First-principles data

Cs2Dy4O7 (space group P-31m, trigonal); r²SCAN (remark: 4f moments left out); net spin moment 0.00 μ_B/atom
K2CoMn2S4 (space group C222); r²SCAN; crystal density 3.04 g/cm^3; decomposition energy (negative if stable) 14 meV per atom; energy of cohesion 3.88 eV/atom
GaAlSb2Se6 (space group Pmn21); r2SCAN+D3; ΔH_f -0.54 eV/atom
Y2Ta2Co15 (space group R-3m); r²SCAN; net spin moment 1.20 μ_B/atom